DFT results

formula  space group  case  functional  remark  on-site force constant of Fe (softest direction) [eV/Å²]  on-site force constant of Fe (intermediate direction) [eV/Å²]  on-site force constant of Fe (stiffest direction) [eV/Å²]
4H-SiC  P63mc, no. 186  Fe_{i} defect, 4H polytype, charge -2  PBEsol  from a small supercell, whose images affect the defect strongly  21.7  21.7  22.5
ZnInGaO4  R3m, no. 160  Fe_{In} defect, ordered model, neutral, 5 unpaired electrons  HSE06  -  8.2  13.5  13.5
alpha-Al2O3  R-3c, no. 167  Fe_{i} defect, charge +2  HSE06  -  36.7  36.7  40.1